{"formula": "H2O2 on the 2×1 reconstructed Si(100) surface terminated by one F per dimer atom", "case": "adsorbed as the whole molecule, 0.85 per square nanometre", "xc": "RPBE-D3//r²SCAN+rVV10", "remark": "not checked against measurements; at best metastable, as a reacted form is lower in r2SCAN+rVV10", "adsorption energy, negative when adsorption is favourable [eV]": -0.22}
{"formula": "H2 adsorbed on α-quartz SiO2(0001) with 9.7 geminal silanols per nm²", "case": "coverage 0.70 per nm², intact", "xc": "HSE06-D3//r²SCAN+rVV10", "remark": "the same calculation in r2SCAN+rVV10 missed its lab check", "adsorption energy, negative when adsorption is favourable [eV]": -0.08}